Simulation summary

monoclinic Ca2Hf3O8 [C2/m] was studied in r2SCAN+rVV10 (remark: doubtful: it includes the strain energy of another functional's geometry), where its enthalpy of formation equals -3.77 eV/atom.
Within HISS, Li substituting for W in HfWSi [Pnma] (1 in 8) is found to have an electronic DOS in a window of about ±0.4 eV centered on the Fermi energy of 0.267 states/eV per atom.
Within MS-B86bl, a H_i× center in tetragonal La2O [P4/mmm] (La-rich environment, 24 atoms per supercell) (remark: doubtful: it includes the strain energy of another functional's geometry) is found to have an E_f of -0.58 eV.
Within optB86b-vdW, orthorhombic RuCrO4 [Cmmm] is found to have a net magnetic moment μ of 0.34 μB per atom.